U2Ni2Sn (P4/mbm) by r²SCAN (remark: metallic, and in good metals electrons carry most of the heat) → Pugh ratio (K/G) 2.76, speed of longitudinal sound waves 3.67 km s⁻¹, transverse sound velocity 1.81 km s⁻¹, average speed of sound 2.04 km s⁻¹, Debye temperature TD 225 K, minimal lattice thermal conductivity (k_min) 0.56 W/(m K)
Eu2BN2Br (R-3m) by r²SCAN → Pugh ratio (K/G) 2.88, speed of longitudinal sound waves 3.65 km s⁻¹, transverse sound velocity 1.78 km s⁻¹, average speed of sound 2.00 km s⁻¹, Debye temperature TD 217 K, minimal lattice thermal conductivity (k_min) 0.53 W/(m K)
FeUO4 (Pca21) by r2SCAN+U → Pugh ratio (K/G) 2.39, speed of longitudinal sound waves 5.10 km s⁻¹, transverse sound velocity 2.64 km s⁻¹, average speed of sound 2.96 km s⁻¹, Debye temperature TD 377 K, minimal lattice thermal conductivity (k_min) 1.1 W/(m K)
LaMoO4F (lanthanum fluoride molybdate) (C2/m) by r²SCAN → Pugh ratio (K/G) 3.84, speed of longitudinal sound waves 4.59 km s⁻¹, transverse sound velocity 2.02 km s⁻¹, average speed of sound 2.28 km s⁻¹, Debye temperature TD 256 K, minimal lattice thermal conductivity (k_min) 0.68 W/(m K)
La2ScRh4As3 (P-4m2) by r²SCAN (remark: metallic, and in good metals electrons carry most of the heat) → Pugh ratio (K/G) 3.15, speed of longitudinal sound waves 4.75 km s⁻¹, transverse sound velocity 2.24 km s⁻¹, average speed of sound 2.52 km s⁻¹, Debye temperature TD 282 K, minimal lattice thermal conductivity (k_min) 0.72 W/(m K)
ZrTe2 (zirconium ditelluride) (P63mc) by r2SCAN+rVV10 (remark: metallic, and in good metals electrons carry most of the heat) → Pugh ratio (K/G) 1.67, speed of longitudinal sound waves 2.77 km s⁻¹, transverse sound velocity 1.60 km s⁻¹, average speed of sound 1.78 km s⁻¹, Debye temperature TD 167 K, minimal lattice thermal conductivity (k_min) 0.33 W/(m K)
Ba3YIrO6 (R-3c) by r²SCAN → Pugh ratio (K/G) 2.06, speed of longitudinal sound waves 4.97 km s⁻¹, transverse sound velocity 2.70 km s⁻¹, average speed of sound 3.01 km s⁻¹, Debye temperature TD 355 K, minimal lattice thermal conductivity (k_min) 0.90 W/(m K)
Ba2MgAu4Si3 (P-4m2) by r²SCAN (remark: metallic, and in good metals electrons carry most of the heat) → Pugh ratio (K/G) 2.28, speed of longitudinal sound waves 3.73 km s⁻¹, transverse sound velocity 1.96 km s⁻¹, average speed of sound 2.19 km s⁻¹, Debye temperature TD 233 K, minimal lattice thermal conductivity (k_min) 0.54 W/(m K)